Simulation summary

SiO2/4H-SiC(11-20), Si vacancy with added 2 H (charge 0; 2.1 Å into the 4H-SiC from the interface; nearest its centre are H at 0.8 Å, H at 0.9 Å and C at 1.8 Å) in a stack
functional: PBEsol on HSE06 geometries
remark: atoms' shifts narrowly missed their lab check; one small model of the interface
initial-state contribution to the defect-induced C 1s binding-energy shift of an atom 1.8 Å from the defect's center: -0.20 eV
initial-state contribution to the defect-induced C 1s binding-energy shift of an atom 1.9 Å from the defect's center: -0.37 eV
initial-state contribution to the defect-induced C 1s binding-energy shift of an atom 2.2 Å from the defect's center: 0.40 eV
initial-state contribution to the defect-induced C 1s binding-energy shift of an atom 2.3 Å from the defect's center: 0.27 eV
initial-state contribution to the defect-induced Si 2p binding-energy shift of an atom 2.7 Å from the defect's center: -0.11 eV
defect-induced Si 2p XPS binding energy shift in the initial-state approximation, averaged over 2 atoms located 2.9 Å from the center of the defect: -0.08 eV